Within rev-vdW-DF2, the reaction Al(C2H5)Cl2* → Al(C2H5)Cl* + Cl* on Al/Co-terminated CoAl(110) (remark: this method missed its lab check; the saddle is mainly another motion than the bond's breaking) is found to have an activation barrier from the adsorbed reactant of 0.01 eV and an energy of the transition state relative to the gas-phase reactant of -1.86 eV.
Within r²SCAN, an In atom (neighbours O at 2.13, 2.14, 2.17, 2.19, 2.29 and 2.37 Å; nearest metal In at 3.32 Å; 3.05 Å from the defect) at interstitial H (charge +1; as a hydroxyl; nearest metals Zn at 2.5 Å, In at 2.7 Å, Zn at 2.7 Å, In at 2.8 Å and Zn at 2.8 Å) in amorphous In-Ga-Zn oxide (In:Ga:Zn = 3:1:1) (remark: not checked against measurements; a learned potential made the glass; without the cell's charged background, about 0.2 eV higher per unit of positive charge; with the core hole its sign may differ) is found to have an initial-state In 1s binding-energy shift (relative to its element's mean in the defect-free film) of 0.07 eV and an initial-state In 1s binding-energy shift (relative to the same atom without the defect) of 0.51 eV.